Calculations on a substitutional Ta impurity at the Si site (TaSi) in 3C-SiC in F4̄3m (charge +1, no free-carrier scattering) with r²SCAN + T-matrix and Boltzmann transport (remark: this method missed its lab check on dopants that give free carriers; the defect's scattering is probably a little low; rough, as it's largely extrapolated to long waves) yield a lattice thermal conductivity κL (300 K, 1e21 defects/cm³) of 47.5 W/m·K.